Computed values

## CuHf$_{2}$Pd (P4/mmm)
r²SCAN+SOC results
remark: doubtful: it includes the strain energy of another functional's geometry
ΔE$_{f}$: -0.4 eV per atom

## FeAlF6 (R-3)
r²SCAN+rVV10 results
largest atomic spin magnetic moment: 4.220 μB

## Al$_{2}$Ga$_{5}$Sb$_{7}$ (P1)
TM results
computed maximum gap around the Fermi energy: 0.715 eV
computed occupied-unoccupied gap: 0.715 eV

## AlK$_{3}$O$_{3}$ (C2/m), Pb$_\text{Al}$, 1 in 4
r²SCAN+rVV10 results
substitution energy: 6.4 eV

## Bi4SeTe5 (C2/m), (010) surface, 4.3 Å film
DFT (r2SCAN) results
ionization potential: 5.0 eV

## Sr2CaPbSe4 (P2/m)
MACE-MPA-0 (machine-learned potential) results
volume per atom: 30 Å³ per atom

## alpha-ruthenium tetraphosphide (P2$_{1}$/c), (010) slab, 11.6 Å film
DFT (LDA) results
electron affinity χ: 5.2 eV

## zinc metasilicate ilmenite, Pt$_\text{Zn}$, 12.5% Pt
MVS results
computed maximum gap around the Fermi energy: 2.522 eV
computed occupied-unoccupied gap: 2.522 eV